First-principles data

formula & space group & theory & minimum optical phonon frequency at q = 0 (r2SCAN, imaginary given as negative) [1/cm] & largest vibrational wavenumber at the Brillouin-zone centre (r2SCAN, LO shift omitted) [1/cm] & lowest r2SCAN vibrational frequency among modes that double the unit cell (negative for an imaginary mode) [1/cm] & r2SCAN imaginary soft-mode frequency (most negative value, 0 if none) [1/cm] & r²SCAN maximum phonon frequency ω$_{max}$ [1/cm] & ⟨ω$_{ph}$⟩ (r2SCAN) [1/cm] \\
\hline
tetragonal ZrNb$_{8}$ & I4/mmm, no. 139 & r2SCAN, harmonic & 99 & 215 & 35 & 0 & 215 & 138 \\
CuAu-ordered CuAlSe$_{2}$ & P$\bar{4}$m2, no. 115 & r2SCAN, harmonic & 75 & 390 & 48 & 0 & 415 & 186 \\
orthorhombic TaOsP & Pnma, no. 62 & r2SCAN, harmonic & 59 & 447 & 32 & 0 & 447 & 209 \\
tetragonal NiMn$_{5}$N$_{5}$ & P4/mmm, no. 123 & r2SCAN, harmonic & 101 & 625 & 50 & 0 & 628 & 319 \\